LiScCo2Sn2 (space group P-3m1, #164) | r2SCAN | magnetic moment: 0.00 μB per atom
Li4Ca3Si2N6 (space group C2/m, #12) | r2SCAN | magnetic moment: 0.00 μB per atom
FeNiSb6 (space group Pn-3, #201) | r2SCAN | magnetic moment: 0.00 μB per atom
Ca4ScIr2ICl (space group I4/mcm, #140) | r2SCAN | magnetic moment: 0.00 μB per atom
MgPd2Al2 (space group P4/mbm, #127) | r2SCAN | magnetic moment: 0.00 μB per atom
CuNbMo2Se6 (space group Pm, #6) | r2SCAN+rVV10 | magnetic moment: 0.00 μB per atom
ZnMo2O4 (space group C2/m) | r2SCAN+U | magnetic moment: 0.00 μB per atom
ZrSn2 (space group P6222) | HSE06 | magnetic moment: 0.00 μB per atom
TaRe2 (space group I4/mmm, #139) | r2SCAN | magnetic moment: 0.00 μB per atom
Mn2Fe3NiSi2 (space group P4_2/nnm, #134) | r2SCAN (remark: the magnetic order is undecided) | magnetic moment: 0.86 μB per atom
Nb2WRe5N12 (space group Amm2, #38) | PBEsol | magnetic moment: 0.00 μB per atom
TmMg7B16 (space group P6/mmm, #191) | r2SCAN (remark: 4f moments left out) | magnetic moment: 0.00 μB per atom